First-principles data

We ran HISS on a V_N carrying 2 extra H atoms near the SiO2 interface with the polar faces of GaN (SiO2/GaN interface 1, gallium-polar (0001) orientation of the GaN, 1.3 Å into the GaN) (remark: one site in one model; the defect moves or rebonds away from this site; includes a wider rearrangement of the stack; its depth differs with its charge; not checked against measurements) and found that its −ΔE for the capture of 2 free H atoms, with q = +1 before and after capture is 5.59 eV.